Formula & Case & Functional & Remark & Lower limit of log10 of the uptake rate on Cu(111) over that on H-terminated cristobalite at 150 °C & Lower limit of log10 of the uptake rate on Cu(111) over that on H-terminated cristobalite at 250 °C & Lower limit of log10 of the uptake rate on Cu(111) over that on H-terminated cristobalite at 350 °C & Upper bound on log10 of the ratio of the uptake rate on Cu(111) to that on H-terminated cristobalite at 150 °C & Upper bound on log10 of the ratio of the uptake rate on Cu(111) to that on H-terminated cristobalite at 250 °C & Upper bound on log10 of the ratio of the uptake rate on Cu(111) to that on H-terminated cristobalite at 350 °C \\
\hline
bare Cu(111) versus α-cristobalite SiO2(101) with 4.9 Si-H per nm² & initial uptake of tetrakis(ethylmethylamido)hafnium with no inhibitor, precursor at 10 Pa & transition-state theory on rev-vdW-DF2//r2SCAN+rVV10 (no better than guessing on published processes) & this method missed its lab check on sticking probabilities; first steps on ideal surfaces, not a film's selectivity; the limits are for a further step that takes 1 s or no time; this approach missed its lab check on selectivity; uptake on Cu(111) may be too high & 11.8 & 11.1 & 9.8 & 18.0 & 16.1 & 14.0 \\